Simulation summary

We ran scalar-relativistic r2SCAN on an isolated pair of neutral Ca and Rh atoms (lowest electronic state found, the interaction energy over the bare nuclei's repulsion) (remark: not checked against measurements) and found that its screening function at an interatomic distance of 1.2 Å is 0.00366, its screening function at an interatomic distance of 1.3 Å is 0.00230, its screening function at an interatomic distance of 1.4 Å is 0.00134, its screening function at an interatomic distance of 1.5 Å is 0.000679, its screening function at an interatomic distance of 1.6 Å is 0.000238 and its screening function at an interatomic distance of 1.8 Å is -0.000212.
When gas-phase dissociative attachment (e + ZrCl3(NCO) → NCO + ZrCl3⁻) is calculated with PBE0-D3(BJ)//ωB97X-D3(BJ) (remark: not checked against measurements; a ground state's spin is unsure), the reaction threshold energy from thermochemistry at 0 K is 3.71 eV.
We ran r2SCAN-D4//PBE0-D3(BJ) on the gas-phase reaction TiEt4 + H2O → TiEt3(OH) + C2H6 (remark: not checked against measurements) and found that its ΔH_298K for the reaction is -184.7 kJ mol⁻¹.
We ran r2SCAN+rVV10 on the added Ga atom (originally bonded to 6 F) carrying 3 hfac (the surface has 3 F fewer) on GaF3(01-12) slab with one more GaF3 unit (2.01 nm^2 surface supercell) (remark: a state may be metastable) and found that its Ga Bader charge is 2.12 e, its sum of the Bader charges of the ligands is -2.01 e, its displacement of the Ga atom away from the surface is 1.36 Å, its shortest bond distance from the Ga atom to the surface is 1.98 Å and its number of unbroken bonds between the Ga atom and the surface is 1.
When the gas-phase silylation HfCl4 + SiHCl3 → Hf(SiCl3)Cl3 + HCl is calculated with ωB97M-V//ωB97X-D3(BJ) (remark: not checked against measurements), the 298 K reaction enthalpy is 193.3 kJ mol⁻¹, the reaction free energy ΔG at 100 °C and 1 bar is 195.0 kJ mol⁻¹, the reaction free energy ΔG at 200 °C and 1 bar is 196.3 kJ mol⁻¹, the reaction free energy ΔG at 300 °C and 1 bar is 197.6 kJ mol⁻¹ and the reaction free energy ΔG at 400 °C and 1 bar is 198.9 kJ mol⁻¹.
When the reaction AlCl2* + F* → Al vacancy + AlFCl2(g) at a top Al atom (originally bonded to 3 O and 3 F) on α-Al2O3(0001) slab with a fluorinated surface holding 15.3 F per nm² (1.37 nm^2 surface supercell) is calculated with ωB97M-V//r2SCAN+rVV10 (remark: not checked against measurements; a state may be metastable), the energy change on desorption of the etch product is 2.78 eV.
When wurtzite GaN with 8.33% Gd on the cation sublattice ((0001) film, -2% biaxial strain, one Ga44Gd4N48 SQS) is calculated with r2SCAN+rVV10 (remark: not checked against measurements), the lattice constant a is 3.170 Å and the c is 5.289 Å.
When an O atom (bonded to 3 In; 3.11 Å from the defect) at interstitial H (charge -1; as H on metal; nearest metals In at 1.8 Å, Zn at 1.8 Å, In at 3.0 Å, Zn at 3.1 Å and Zn at 3.2 Å) in amorphous InGaZnO_x (In/Ga/Zn molar ratio 2/1/2) is calculated with LAK on r2SCAN geometries (remark: such values missed their lab check; a learned potential made the glass; usually not the lowest form at this charge), the ¹⁷O QCC (C_Q) is 3.38 MHz.
When SiH2F2* dissociation to SiH2F* + F* on the CoSi(100) surface exposing both Co and Si is calculated with optB88-vdW//rev-vdW-DF2 (remark: the same calculation in rev-vdW-DF2 missed its lab check; it probably has a faster way to split), the energy barrier for the surface reaction from the adsorbed initial state is 0.52 eV and the apparent activation barrier, referenced to the gas-phase reactant is -0.63 eV.
We ran r2SCAN + T-matrix and Boltzmann transport on the C_{i} defect in zinc blende boron monophosphide [F-43m, No. 216] (charge state +1, 1 unpaired electron, free-carrier scattering neglected, defect concentration 1 × 10²⁰ cm⁻³) (remark: this method missed its lab check on dopants that give free carriers; leaves out scattering by the defect's spin or reorientation) and found that its mean defect scattering rate of 1.5 THz phonons is 0.13 ns⁻¹, its mean defect scattering rate of 2 THz phonons is 0.46 ns⁻¹, its mean defect scattering rate of 3 THz phonons is 3.1 ns⁻¹, its mean defect scattering rate of 4 THz phonons is 16 ns⁻¹, its mean defect scattering rate of 6 THz phonons is 130 ns⁻¹ and its mean defect scattering rate of 8 THz phonons is 110 ns⁻¹.
When the gas-phase reaction GeH2Me2 → GeHMe2 + H is calculated with CCSD(T)//PBE0-D3(BJ), the enthalpy of bond dissociation at 298 K is 360.4 kJ mol⁻¹.
When an F atom (bonded to Al of the surface) of reacted SiF4 (split into F3Si (on Al and N) and F (on Al)) on clean (10-10)-oriented AlN surface (adsorbate coverage of 1.08 per nm²) is calculated with r2SCAN ΔSCF on r2SCAN+rVV10 geometries (remark: its lab check passed, but had no case like this; other products may be lower), the BE(F 1s) relative to E_vac of the surface prior to adsorption (single-line experimental calibration) is 689.99 eV.
When oxygen vacancy in amorphous mixed In–Zn oxide, metal ratio In:Zn = 5:1 (site-averaged) is calculated with HISS (remark: a learned potential made the glass; leaves out levels buried in the valence band, so may be too shallow; some of its traps are shallow in r2SCAN, and may ionise in a larger cell), the filled KS defect level referenced to the conduction-band minimum, charge 0 is -1.11 eV.
We ran harmonic transition-state theory on RPBE//rev-vdW-DF2 on the reaction H2O* + O* → 2 OH* on Mo/Si-terminated tetragonal MoSi2(110) (remark: a lower minimum lies just before the saddle) and found that its log10 of the forward rate coefficient in s⁻¹ per surface site at 200 °C, for unit coverages of the reactants is 9.0, its log10 of the forward rate coefficient in s⁻¹ per surface site at 300 °C, for unit coverages of the reactants is 9.4 and its log10 of the forward rate coefficient in s⁻¹ per surface site at 400 °C, for unit coverages of the reactants is 9.7.
When (2,4-dimethylpentadienyl)(ethylcyclopentadienyl)ruthenium adsorbed on bare TiN(100) (molecular adsorption, coverage 0.86 nm⁻²) is calculated with rev-vdW-DF2 (remark: the same calculation in r2SCAN+rVV10 missed its lab check), the adsorption energy (negative if bound) is -0.86 eV.
When the initial uptake of bis(cyclopentadienyl)ruthenium after the inhibitor acetic acid (100 Pa; a full layer wherever it stays) on bare Ru(0001) versus methylated amorphous SiO2 (a model of SiOCH), with 2.8 Si-CH3 and 1.4 OH per nm² (precursor pressure of 10 Pa) is calculated with transition-state theory on rev-vdW-DF2//r2SCAN+rVV10 (no better than guessing on published processes) (remark: this method missed its lab check on sticking probabilities; first steps on ideal surfaces, not a film's selectivity; one patch of a glass that a learned potential made; the slab may have a lower form; this approach missed its lab check on selectivity; uptake on Ru(0001) may be too low), the log10 of the uptake rate ratio of Ru(0001) to SiOCH at 150 °C is -45.2, the log10 of the uptake rate ratio of Ru(0001) to SiOCH at 250 °C is -37.5 and the log10 of the uptake rate ratio of Ru(0001) to SiOCH at 350 °C is -32.0.
We ran DD-r2SCAN on the Au_{i} defect in 4H-carborundum [P63mc, No. 186] (spin magnetic moments of 1 and 0 μB in charge states 0 and -1, respectively, metastable in charge state 0) (remark: one charge is never the lowest (negative U); from an extrapolated curve; such barriers missed their lab check, and real ones can be far lower) and found that its Eb,p (classical, CC diagram, q = -1 before capture) is 2.36 eV.
When an isolated pair of neutral K and Nb atoms (lowest electronic state found, relative to the separate atoms) is calculated with scalar-relativistic MP2 (remark: not checked against measurements), the interatomic potential at 1.4 Å is 26.03 eV, the interatomic potential at 1.5 Å is 17.53 eV, the interatomic potential at 1.6 Å is 11.78 eV and the interatomic potential at 1.8 Å is 5.331 eV.
We ran r2SCAN on HSE06 geometries on the (C_{O} + P_{Si}) complex in α-quartz silicon(IV) oxide (charge 0, spin 1/2, about C1 symmetry, nucleus: O with 2 Si at 1.60 to 1.62 Å, 2.77 Å from the atom with the most spin) and found that its ¹⁷O nuclear quadrupole coupling e²Qq/h is -5.04 MHz and its spin density integrated over the atom's Voronoi cell is 0.004 electrons.
We ran HSE06 on an O monovacancy close to the am-Al2O3/beta-Ga2O3(-201) heterointerface (3-coordinated site (all Al) in amorphous Al2O3, 1.0 Å away from interface 2) (remark: one site in one model) and found that its net spin polarization N↑ − N↓ in charge state +1 is 1 μB, its d_min(Al–Al) across the vacancy, q = +1 is 2.94 Å and its largest Hirshfeld atomic magnetic moment, on Al, in charge state +1 is 0.21 μB.
When the reaction Hf-O + H2 → Hf-H + H-O of one molecule with one Hf-O bond in non-crystalline HfSiO4 (at one 1.94 Å bond picked for a low transition state and for a low product, with the attacked Hf bonded to 7 O, and the leaving O to 2 Hf at an angle of 122° to the bond, at the transition state) is calculated with r2SCAN+rVV10 (remark: a learned potential made the glass; other bonds change too; the attacked bond doesn't fully break), the Bader charge on Hf at the site of attack is 2.60 e, the AIM charge on the departing oxygen atom is -1.23 e, the Bader charge q of the attacking H from the incoming molecule is -0.42 e and the Bader charge on the transferred H atom is 0.44 e.
When an isolated Al adatom at a close-packed step edge of Mo(110) is calculated with RPBE (remark: the same calculation in r2SCAN+rVV10 missed its lab check on barriers), the migration barrier on the upper terrace, by hopping is 0.455 eV, the barrier to adatom hopping along the ascending step edge, on the lower terrace side is 0.446 eV, the step-descent barrier by hopping, from the upper step edge is 0.886 eV, the EES (hopping), descent saddle relative to terrace saddle is 0.591 eV, the push-out barrier for step descent, from the upper edge is 0.997 eV and the Schwoebel barrier for exchange at the step edge (descent saddle less terrace saddle) is 0.703 eV.
We ran HISS on an O_3≡Si• defect near the SiO2/Si(001) interface (model 4) (3.3 Å into the amorphous SiO2 from interface 1, total charge 0, reaction: Si• + H2 → Si-H + H) (remark: one path at one site in one model; the same calculation in HSE06 missed its lab check) and found that its EIS relative to neutral DB + H2(g) is 0.10 eV, its apparent activation energy relative to the separated neutral dangling bond and gas-phase H2 is 0.62 eV and its ΔE(∞), reactants and products each at infinite separation is 0.22 eV.
We ran PBEsol on r2SCAN geometries on the model's 62 O atoms bonded to four Hf in the monoclinic HfO2(001) in a stack of monoclinic HfO2(001) between TiN(111) electrodes (remark: atoms' shifts narrowly missed their lab check; one small model of the interface; the shift's zero is unsure by a few tenths of an eV) and found that its mean O 1s core-electron binding energy (CEBE) shift in the initial-state picture, relative to the mean CEBE 3–5.5 Å from the metal in monoclinic HfO2(001) is 0.18 eV, its minimum O 1s initial-state CLS relative to the average binding energy 3 to 5.5 Å from the metal in m-HfO2(001) is -0.20 eV and its O 1s initial-state CLS, maximum (ref. mean line in m-HfO2(001), 3–5.5 Å from metal) is 0.65 eV.